Simulation summary

Compound  System  Theory  Remark  Core-level O 1s binding energy (from the vacuum level of the adsorbate-free surface, calibrated to one measured line) [eV]  Core-level O 1s binding-energy shift (relative to the substrate's own line) [eV]
α-cristobalite SiO2 (101) with silanol number αOH = 4.9 nm⁻² (single silanols)  surface O atom (bonded to Si, and to Al of the adsorbate; 0.3 Å below the adsorbate-free surface's top heavy atom) beside the adsorbed product of the step O-AlMe(OiPr)* + O3 → O-Al(OiPr)(CH2-OOOH)* (earlier: AlMe2(OiPr) monomer binds at O-H and loses Me as CH4), coverage 0.61 per nm²  HSE06 ΔSCF on r2SCAN+rVV10 geometries  its lab check passed, but had no case like this; the product may have lower forms  536.89  -1.06